Task: estimate the r²SCAN ΔSCF on r²SCAN+rVV10 geometries result for an N atom (in CHNO; bonded to H and C, and to Si of the surface) of reacted HNCO (turned into CH2NO2 (with OH from the slab, on Si)) on α-cristobalite SiO2(101) with 4.9 single silanols per nm² (coverage 0.61 per nm²) (remark: not checked against measurements; other products may be lower).
Answer: ΔBE(N 1s) vs. N bonded to H and C in HNCO(g) -1.14 eV, initial-state part of the N 1s shift (relative to N bonded to H and C in gaseous HNCO) 0.32 eV and final-state (screening) part of the N 1s shift (relative to N bonded to H and C in gaseous HNCO) -1.46 eV